Simulation summary

When an In atom (bonded to 5 O; to 6 O without the defect; 2.33 Å from the defect) at an O vacancy (charge +2; the missing O was bonded to 1 In, 2 Ga and 1 Zn; nearest metals In at 2.3 Å, Zn at 2.3 Å, Ga at 2.4 Å, Ga at 2.7 Å and Ga at 2.9 Å) in amorphous form of InGaZnO4 is calculated with r²SCAN (remark: not checked against measurements; a learned potential made the glass; includes a lasting rearrangement of the glass; without the cell's charged background, about 0.2 eV higher per unit of positive charge; with the core hole its sign may differ), the initial-state In 1s core-level shift (CLS) from the mean In binding energy in the defect-free film is 0.29 eV and the initial-state chemical shift of the In 1s XPS binding energy from the same atom's defect-free value is 0.31 eV.